Simulation summary

At the rev-vdW-DF2 level, SiH2I2 adspecies on the Si-terminated (011) surface of PtSi (cell axes b < a < c) (remark: this method missed its lab check) shows an adsorption energy (negative values indicate binding) of -0.58 eV and a ΔE_form with HI, SiH4 and H2 gases as the energy reference of -1.91 eV.
According to r2SCAN with half a core hole, an O atom (neighbours Ga at 1.82 Å (which has 4 O), Zn at 1.91 Å (4 O), In at 2.18 Å (6 O)) in amorphous indium gallium zinc oxide with an atomic ratio of In:Ga:Zn = 2:1:1 (defect-free, quenched sample 3, 1 eV broadening, energy scale calibrated to ZnO's measured peak) (remark: not checked against measurements; a learned potential made the glass) has an O K-edge XANES peak height (absolute cross section, peak 1 of 4) of 0.80 Mb, an O K-edge XAS peak cross-section (peak 2 of 4) of 0.95 Mb, a photoabsorption cross-section σ at the 3rd of 4 O K-edge peaks of 1.17 Mb and a peak absorption cross section σ_peak at the oxygen K edge (4th peak out of 4) of 0.45 Mb.
According to transition-state theory on rev-vdW-DF2//r2SCAN+rVV10, the reaction HfCp(NMe2)3 → C11H22HfN3* + H* (by C-H scission; HfCp(NMe2)3 = (cyclopentadienyl)tris(dimethylamido)hafnium) at a full inhibitor layer of methanesulfonic acid (bound by MeSO3H → CH3SO3* + ½ H2; 6.1 per nm²) on bare W(110) surface (1.48 nm² cell, gas at 10 Pa) (remark: not checked against measurements; a product has no bond to the surface, and might desorb; an inhibitor lifts off the surface, over an unknown barrier; an unconfirmed saddle; assumes that the H is carried off; includes a rearrangement of the surface; the inhibitors move aside, over an unknown barrier; with estimated vibrations) has a log10 of the net rate per site in s⁻¹ at 150 °C, ignoring competing reactions of -13.3, a log10 of the net rate per site in s⁻¹ at 250 °C, ignoring competing reactions of -12.1 and a log10 of the net rate per site in s⁻¹ at 350 °C, ignoring competing reactions of -11.3.
According to HSE06 on r2SCAN geometries, a Ga atom (bonded to 4 O at 1.82 to 1.89 Å) (the higher in coupling of 2 such) in amorphous indium gallium zinc oxide with an atomic ratio of In:Ga:Zn = 1:3:2 (defect-free, quenched sample 2) (remark: such values missed their lab check; a learned potential made the glass) has a nuclear quadrupole coupling constant C_Q of ⁷¹Ga of 12.8 MHz.
At the HSE06 hybrid DFT level, a phosphorus substitutional on oxygen in α-quartz SiO2 (P3221, No. 154) (in its lowest form at each charge) (remark: the spin is unsure; not checked against measurements) shows a charge-state +1 relaxation volume, Fermi level pinned to the valence band edge of 21.3 Å³ and a relaxation volume for q = +1, E_F at the CBM of 38.1 Å³.
According to B2GP-PLYP-D3(BJ)//ωB97X-D3(BJ), the gas-phase ion-pair formation e⁻ + Mo(O)MeCl → Mo(O)Me⁺ + Cl⁻ + e⁻ (remark: not checked against measurements) has a thermochemical threshold at 0 K of 8.62 eV.
According to rev-vdW-DF2//PBE0-D3(BJ), the gas-phase reaction Al(CH3)Br2 → AlBr + CH3Br (remark: not checked against measurements) has a ΔH_298K of reaction of 256.2 kJ mol⁻¹.
According to rev-vdW-DF2, SiF3* → SiF2* + F* on the Si-terminated Mo3Si(110) surface (remark: this method missed its lab check) has an activation energy from the adsorbed reactant of 0.44 eV.